α-Al2O3 in R-3c, C on O's site next to N on O's site, charge +3, atom: N with 1 C at 1.29 Å and 3 Al at 1.93 to 2.15 Å, part of the defect
functional: r²SCAN
net Bader charge on N in the ground state: -1.79 e

amorphous In-Ga oxide (In:Ga = 3:1), Ga atom (bonded to 6 O; to 5 O without the defect; 2.59 Å from the defect) at an O vacancy holding two H (charge +2; as one H on metal and a hydroxyl; the missing O was bonded to 3 In; nearest metals In at 1.8 Å, In at 2.2 Å, In at 2.3 Å, In at 3.7 Å and In at 3.7 Å)
functional: r²SCAN
remark: not checked against measurements; a learned potential made the glass; without the cell's charged background, about 0.2 eV higher per unit of positive charge; with the core hole its sign may differ
Ga 1s binding energy shift in the initial-state approximation, relative to the Ga mean in the pristine film: 0.17 eV
initial-state Ga 1s core-level binding energy shift relative to the same atom in the defect-free structure: 0.29 eV

gas-phase dissociation AlMe2(NH3)⁻ → AlMe(NH3) + CH3⁻
functional: ωB97M-V//ωB97X-D3(BJ)
remark: not checked against measurements
dissociation energy (T = 0 K): 2.45 eV

gaseous Ir(thd)(cod), cod: 1,5-cyclooctadiene, thd: 2,2,6,6-tetramethyl-3,5-heptanedionato
functional: PBE0-D3(BJ)
molecular dipole moment: 1.79 D
HOMO energy level: -5.59 eV
calculated HOMO–LUMO gap: 4.32 eV
ZPE: 1225.9 kJ mol⁻¹
standard entropy S° at 298 K: 659 J/(mol K)
harmonic wavenumber of the strongest infrared band: 1618 1/cm

amorphous In-Zn-O with In:Zn = 2:1, O atom (bonded to 3 In and 1 Zn at 2.01 to 2.37 Å), no defects, quench #1
functional: HSE06 on r2SCAN geometries
remark: such values missed their lab check; a learned potential made the glass
electric quadrupole coupling constant C_Q of the O-17 nucleus: 1.77 MHz

Al3Ru2 in #139, interstitial N diffusion, highest-D direction, (001) in-plane
functional: PBEsol + harmonic transition-state theory on rescaled r2SCAN geometries and vibrations
remark: not checked against measurements; reaching this path from the most stable site may cost more
log10 of the diffusion coefficient in m²/s at 100 °C: -22.9
log10 of the diffusion coefficient in m²/s at 400 °C: -15.4
log10 of the diffusion coefficient in m²/s at 800 °C: -12.0
activation energy for diffusion from the Arrhenius slope at 400 °C: 1.24 eV
base-10 logarithm of the Arrhenius prefactor for diffusion in m²/s at 400 °C: -6.2

gas-phase dissociation Si(NEt2) → Si + NEt2
functional: CCSD(T)//ωB97X-D3(BJ)
remark: not checked against measurements
bond dissociation energy at 0 K: 3.90 eV

SiH2(NHtBu)2 adsorbed on bare anatase TiO2(101), non-dissociative adsorption, θ = 0.52 nm⁻²
functional: r2SCAN+rVV10
remark: at best metastable, as a reacted form is lower in r2SCAN+rVV10
surface distortion energy: 0.53 eV
adsorbate deformation energy: 1.06 eV
interaction energy of the strained adsorbate and surface in the distortion/interaction analysis: -3.10 eV
adsorption energy contribution from nonlocal vdW correlation: -0.77 eV

polar dissociation of an isolated WSF molecule to WF⁺ and S⁻ by electron impact
functional: B2GP-PLYP-D3(BJ)//ωB97X-D3(BJ)
remark: not checked against measurements
0 K thermochemical threshold energy: 11.76 eV

amorphous form of InGaZnO4, O atom (bonded to 1 In, 1 Ga and 2 Zn; 3.94 Å from the defect) at interstitial H (charge -1; as H on metal; nearest metals In at 1.8 Å, In at 2.0 Å, Ga at 2.7 Å, Zn at 2.7 Å and Zn at 3.0 Å)
functional: r²SCAN
remark: such values missed their lab check; a learned potential made the glass; usually not the lowest form at this charge; includes a lasting rearrangement of the glass; the sign means little, as η is near 1
electric quadrupole coupling constant C_Q of the O-17 nucleus: -1.38 MHz
EFG asymmetry parameter η: 0.90

dissociation step *W(CH3)3(CH) → *W(CH3)2(CH) + *CH3 on the (110) facet of W
functional: RPBE//rev-vdW-DF2
remark: this method puts whole depositions too far uphill
reaction energy for separately adsorbed reactants and products: -0.71 eV

single Zn atom on S-deficient freestanding monolayer GaS, one S atom removed from the top surface
functional: HSE06+rVV10 on r2SCAN+rVV10 geometries
remark: the same calculation in r2SCAN+rVV10 missed its lab check; may not be converged
relative energy of the permeation transition state (reference: isolated atom): 1.28 eV
transition-state energy of through-layer migration, adatom on the pristine layer as reference: 1.43 eV

a-Si3N4 with 4.3 NH2/nm² and 4.3 NH/nm², reaction N-H* + HfCl4 → N-HfCl3* + HCl at a full inhibitor layer of dichlorodimethylsilane (bound by SiMe2Cl2 + H* → SiC2H6Cl* + HCl; 2.6 per nm²), less one molecule per cell,, A = 1.16 nm², P = 10 Pa
functional: transition-state theory on r2SCAN+rVV10
remark: not checked against measurements; from a constrained structure, not a true saddle; its edge-sharing tetrahedra may be unusually reactive; one patch of a glass that a learned potential made; the products lie above the transition state; the slab has a lower form; with estimated vibrations
Arrhenius activation energy E_a with the adsorbed state as initial state, T = 250 °C: 1.15 eV
lg(A/s⁻¹) for the forward reaction of the adsorbed reactant, T = 250 °C: 13.1
log10 of the first-order rate constant for reaction of the adsorbed species, in s⁻¹, at 250 °C: 2.0
log10 of the reactive uptake coefficient at 250 °C: -1.2

Mo impurity at the (11-22) symmetric tilt boundary with [1-100] tilt axis in hexagonal close-packed Ru, solute on the Ru site 2.3 Å away from the interface plane, boundary area of 0.95 nm² per solute atom
functional: r²SCAN
remark: this method missed its lab check
solute segregation energy, referenced to a substitutional site in bulk Ru (negative values favour segregation): -0.08 eV

cubic boron monoarsenide in #216, Mg atom occupying a B lattice site (Mg_B), 1×10²⁰ cm⁻³ of defects in the -1 charge state, neglecting phonon-carrier scattering
functional: PBEsol (partly with r2SCAN force constants) + T-matrix and Boltzmann transport
remark: the same calculation in r2SCAN missed its lab check on dopants that give free carriers
κ_L (300 K, defect mass perturbation only): 908 W/(m K)
lattice thermal conductivity at 300 K with defect scattering from force-constant changes only: 128 W/(m K)

CaCu5-type Cu5La in #191
functional: GGA-PBEsol
remark: not checked against measurements; the phonons aren't converged
(ρ₀λ)_a, constant mean free path: 13.7 ×10⁻¹⁶ Ω m²
ρ₀λ product along c (constant mean free path approximation): 6.73 ×10⁻¹⁶ Ω m²
product of bulk resistivity and electron mean free path, averaged over current directions, with constant mean free path: 10.2 ×10⁻¹⁶ Ω m²

the reaction H2* → 2 H* on Mo(321) precovered with 16.2 Si per nm², 1.11 nm² cell
functional: harmonic transition-state theory on optB88-vdW//rev-vdW-DF2
remark: the same calculation in rev-vdW-DF2 missed its lab check on clean surfaces' barriers
base-10 logarithm of the forward reaction rate constant in s⁻¹ at 200 °C: 2.6
base-10 logarithm of the forward reaction rate constant in s⁻¹ at 300 °C: 3.8
base-10 logarithm of the forward reaction rate constant in s⁻¹ at 400 °C: 4.6
log10 of the reverse rate constant in s⁻¹ at 300 °C, per site at unit coverages: 4.7
log10 γ at 300 °C, γ = reaction probability per gas-surface collision: -7.6

wurtzite-type Al0.75Sc0.25N with lanthanum substituted on 8.33% of the cation sites, (0001) thin film under -1% biaxial strain, one quasirandom Al32Sc12La4N48 supercell, monodomain state
functional: r²SCAN
remark: not checked against measurements
e33: 2.01 C/m2
e31: -0.66 C/m2
e15: -0.49 C/m2
e31,f: -1.61 C/m2

interstitial H near the interface of monoclinic HfO2(001) on amorphous SiO2, 4.4 Å into the amorphous SiO2 from interface 2, bonded to 1 O at charge +1, bonded to 1 Si at charge -1
functional: HSE
remark: one site in one model; its depth differs with its charge
net spin moment of the cell at charge +1: 0.00 Bohr magnetons
distance from the H atom to its nearest bonded neighbor, O, in the +1 charge state: 0.971 angstrom
partial charge of the hydrogen atom from intrinsic atomic orbitals, charge state +1: 0.47 e

gas-phase reaction Cu(hfac)(PF3) → Cu(hfac) + PF3, hfac: hexafluoroacetylacetonato
functional: a collision-limit estimate on ωB97M-V//PBE0-D3(BJ)
remark: not checked against measurements
log10 k_∞ (s⁻¹), upper bound, 200 °C: 3.8
log10 k_∞ (s⁻¹), upper bound, 300 °C: 6.3
log10 k_∞ (s⁻¹), upper bound, 400 °C: 8.1

Si(100)-(2×1), with one H on each dimer atom, ordered monolayer of the alkene C14H28 (Si-H* + R-CH=CH2 → Si-CH2CH2R*, R = dodecyl), 3.38 molecules per nm², 2 per cell
functional: optB88-vdW on rev-vdW-DF2 geometries
remark: this kind of calculation missed its lab check; such changes were mostly too negative
change in work function after coating, taken as the vacuum-level step with band bending neglected: -0.71 eV

the reaction CH3CC* → CH2CC* + H* on Si-terminated CoSi2(111)
functional: rev-vdW-DF2
remark: not checked against measurements
reaction energy for separately adsorbed reactants and products: 0.46 eV

a-SiO2 (4.1 OH/nm²), reaction O-H* + AlMe2(OiPr) → O-AlMe(OiPr)* + CH4 (AlMe2(OiPr) = isopropoxodimethylaluminium) at a full inhibitor layer of acetic acid (bound by AcOH + OH* → C2H3O2* + H2O; 3.4 per nm²), 1.45 nm² supercell
functional: HSE06-D3(BJ)//r2SCAN+rVV10
remark: not checked against measurements; one patch of a glass that a learned potential made; the slab has a lower form
reaction energy with the products still adsorbed, referenced to the separated reactants: -2.52 eV

aluminium nitride, Ge atom occupying a N lattice site (Ge_N), charge +2, spin 3/2, about C3v symmetry, nucleus: Al with 3 N at 1.84 Å and 1 Ge at 2.40 Å, 2.4 Å from the atom with the most spin, mean of 3 alike
functional: HSE
remark: the isotropic part lacks core polarization
aluminum-27 A-tensor principal value closest to zero: 7.44 MHz
intermediate-magnitude principal component of A(²⁷Al): 7.57 MHz
principal ²⁷Al hyperfine coupling of largest magnitude: 27.7 MHz

e + SiHFI → H + SiFI+ + 2e (dissociative ionization, gas phase)
functional: r2SCAN-D4//ωB97X-D3(BJ)
remark: not checked against measurements
0 K thermochemical threshold energy: 11.36 eV

titanium(III) nitride, O–vacancy defect pair (O_N–v_N), lowest-energy structure on the migration pathway
functional: RPBE
remark: a rival form or path lies close; not checked against measurements
P_min, lowest principal value of the elastic dipole tensor P_ij (P > 0 for expansion): 1.1 eV
P_2, elastic dipole tensor eigenvalue with P_1 ≤ P_2 ≤ P_3 (positive for expansion): 1.3 eV
maximum eigenvalue of the elastic dipole tensor P_ij (positive = expansive): 1.5 eV

monoclinic ZrO2 in P21/c, interstitial F, net spin 1 μB at charge 0 and 0 μB at charge -1, in a metastable form at charge 0
functional: HISS
remark: such values missed their lab check
E_rel (q = 0, from the q = -1 geometry): 1.60 eV
Huang–Rhys factor S for relaxation in charge state 0 from the geometry of charge state -1: 39
effective mode energy in charge state 0, one-dimensional 0/-1 configuration coordinate: 37 meV
E_rel (q = -1, from the q = 0 geometry): 1.76 eV
Huang–Rhys factor S for relaxation in charge state -1 from the geometry of charge state 0: 41
effective mode energy in charge state -1, one-dimensional 0/-1 configuration coordinate: 40 meV

amorphous Ga-Zn-O with Ga:Zn = 1:1, O atom (bonded to 1 Ga and 3 Zn; to 1 Ga and 2 Zn without the defect; 2.30 Å from the defect) at an O vacancy (charge +2; the missing O was bonded to 1 Ga and 3 Zn; nearest metals Ga at 2.1 Å, Zn at 2.2 Å, Zn at 2.2 Å, Zn at 2.2 Å and Ga at 3.0 Å)
functional: HSE06 on r2SCAN geometries
remark: such values missed their lab check; a learned potential made the glass; includes a lasting rearrangement of the glass
electric quadrupole coupling constant C_Q of the O-17 nucleus: -2.59 MHz

bixbyite diindium trioxide, interstitial O (O_i), charge +1, C1 symmetry, local vibrational mode: the only one, mainly a stretch of O-O
functional: HSE06 at r2SCAN's lattice
remark: its lab check passed, but had no case like this
mode frequency (harmonic): 1282 1/cm

layered hexagonal (held flat) Al0.75Sc0.25N with B on 4.17% of the cation sites, stress-free, one quasi-random Al34Sc12B2N48 cell
functional: r²SCAN
remark: not checked against measurements
lattice parameter a: 3.352 angstrom
lattice constant c: 4.326 angstrom

CH3C(O)CHC(CH2)O adsorbed on the Co/Si-terminated CoSi(100) surface
functional: rev-vdW-DF2
nearest-neighbour C_ads–Co_surf distance: 2.06 angstrom
nearest-neighbour O_ads–Si_surf distance: 1.71 angstrom
maximum C-C bond length within the adsorbate: 1.49 angstrom
longest C–O bond in the adsorbed species: 1.40 angstrom

[Co(HO2)(H2O2)(O2)(H2O)3](aq), octahedral, quintet, ligand bound by 2 O and 1 OH, protonated at O ×2 and coordinated O; ligand, in any protonation state: peroxide
functional: B3LYP-D4/C-PCM with no outer waters
remark: a ligand is largely a radical, so the oxidation state is only formal
O-H bond distance (most positive H): 0.971 angstrom
zero-point energy: 327.3 kJ mol⁻¹
coordination number of Co: 6